First-principles data

| compound | symmetry | system | method | result |
|---|---|---|---|---|
| AgPdAuSn₄ | P2/m | - | HSE06 | electronic DOS in a window of about ±0.4 eV centered on the Fermi energy 0.324 states/eV per atom |
| Au7AgIn2Sb2 | I4/mmm | - | SOGGA11 | electronic DOS in a window of about ±0.4 eV centered on the Fermi energy 0.386 states/eV per atom |
| Pd4Cu3Ga2 | P-3m1 | (10-10) surface, 7.2 Å film | r²SCAN | electronic DOS in a window of about ±0.2 eV centered on the Fermi energy 0.349 states/eV per atom |
| ordered Zr₀.₅Ti₀.₅As(112̄0) surface | P3̄m1 | 7.4 Å thick | PBEsol | electronic DOS in a window of about ±0.2 eV centered on the Fermi energy 0.747 states/eV per atom |